DFT results

reconstructed β-Si₃N₄(0001) surface, free of adsorbates, one impact of a neutral 25 eV Ar atom, at normal incidence, lateral offsets 0.67 Å from N (0.5 Å down from the top) and 1.64 Å from Si (0.9 Å down from the top), surface at 0 K, at F_max on the projectile / r2SCAN (remark: not checked against measurements; one trajectory, not a mean) / potential energy with respect to the substrate at rest and the projectile at infinite separation: 8.88 eV